Calculated properties

In substituting for Al in MgZnAl4O8 (I-4m2) (1 in 8) was studied in MACE-MPA-0+D3(BJ) (machine-learned potential), where its energy of substitution equals 4.64 eV.